Computed values

crystal  symmetry  system  theory  result
Ti$_4$GaC$_3$(10$\bar{1}$1) surface  P6$_3$/mmc  -  r²SCAN  surface energy 2.32 J/m²
NbV$_2$Si  Ama2  -  r²SCAN  density 6.55 g/cm³; cohesive energy 5.53 eV/atom; states at Fermi level 0.937 per eV per atom
Ag$_3$Zn$_5$Al$_3$  P3m1  -  r²SCAN  formation energy 0.07 eV per atom
Zr$_{11}$VO$_{24}$  P1  -  r2SCAN+U, with HSE06's ε∞  highest vibration at Γ, with the longitudinal shift 825 cm⁻¹; static birefringence 0.59
Na$_2$PdH$_4$  P4$_2$/mnm  -  r²SCAN  bulk modulus 24 GPa
Be$_4$SeO$_7$  F$\bar{4}$3m  temperature: 300  HSE06  lattice thermal conductivity in its best direction at 300 K by the Boltzmann equation in HSE06 61.73 W/(m K); mean lattice thermal conductivity with one isotope of each element at 300 K by the Boltzmann equation in HSE06 63.72 W/(m K); share of the heat-carrying phonons' scattering that is by four-phonon collisions at 300 K by the Boltzmann equation in HSE06 3.1 %; free path beyond which half of the heat is carried at 300 K by the Boltzmann equation in HSE06 143.2 nm; lattice thermal conductivity along a at 300 K by the Boltzmann equation in HSE06 61.73 W/(m K); lattice thermal conductivity along b at 300 K by the Boltzmann equation in HSE06 61.73 W/(m K)
Ta$_3$O  R$\bar{3}$c  -  r²SCAN  formation energy -0.89 eV per atom
Rb2In2Sb2I  I4/mmm  (107) surface  GGA-PBEsol  work function 3.48 eV